PET-MAD-S 1.6 (machine-learned potential) gives cubic Ti4C3N (space group No. 221) (+3% uniaxial strain along [001]) an average volume per atom of 10 Å³ per atom.